{"formula": "ScPaTe₄", "sg": "C2/m", "xc": "r2SCAN+rVV10", "electron band mass [m_e]": 10.00}
{"formula": "BaCuAmO₂(BO₃)", "sg": "P4bm", "xc": "r2SCAN meta-GGA", "electron band mass [m_e]": 1.60}
{"formula": "NaGaSiO₄", "sg": "P6₃", "xc": "r2SCAN meta-GGA", "electron band mass [m_e]": 0.46}
{"formula": "Cu3PSe3S", "sg": "Cm", "xc": "r2SCAN meta-GGA", "electron band mass [m_e]": 0.42}
{"formula": "C₆HCl₆N", "sg": "Pbcm", "xc": "r2SCAN+rVV10", "electron band mass [m_e]": 4.80}
{"formula": "NaInP₂S₇", "sg": "C2", "xc": "r2SCAN meta-GGA", "electron band mass [m_e]": 1.70}
{"formula": "ZrSnSe₃", "sg": "C2/m", "xc": "r2SCAN+rVV10", "electron band mass [m_e]": 0.57}
{"formula": "RbK₂SeF", "sg": "P4/mmm", "xc": "r2SCAN+rVV10", "electron band mass [m_e]": 0.32}
{"formula": "C₁₂H₈Br₂FeN₄", "sg": "Pnnm", "xc": "r2SCAN+rVV10", "electron band mass [m_e]": 8.60}
{"formula": "wurtzite indium(III) nitride", "measured": "electron mass 0.07 m_e (wurtzite, band-edge, recommended value)", "xc": "HSE06 + SOC", "electron band mass [m_e]": 0.07}
{"formula": "YPaV2O8", "sg": "I-4m2", "xc": "r2SCAN meta-GGA", "electron band mass [m_e]": 3.90}
{"formula": "Zn₂TaN₃", "sg": "Cmc2₁", "xc": "r2SCAN meta-GGA", "electron band mass [m_e]": 0.79}
{"formula": "HfGeTe₃", "sg": "Pnma", "xc": "r2SCAN+rVV10", "electron band mass [m_e]": 0.39}
{"formula": "CsFeCr₂O₈", "sg": "C2/m", "xc": "r2SCAN+U", "electron band mass [m_e]": 3.00}
{"formula": "FrLiZnS₂", "sg": "I-4m2", "xc": "r2SCAN meta-GGA", "electron band mass [m_e]": 0.25}
{"formula": "Cs₃DyEr₂Se₆", "sg": "C2/m", "xc": "r2SCAN+rVV10", "electron band mass [m_e]": 0.45}